First-principles data

TASK predicts that a single O vacancy near where Al2O3 meets the As-terminated (001) face of In0.5Ga0.5As (5.2 Å into the amorphous Al2O3 from interface 1, the upper As-terminated (001) face of In0.5Ga0.5As against Al2O3, at a site bonded to 3 Al) (remark: one site in one model; shallow levels aren't counted) has a stable charge with the Fermi level at the VBM of In0.5Ga0.5As of 1 e and a stable charge with the Fermi level at the CBM of In0.5Ga0.5As of 0.00 e.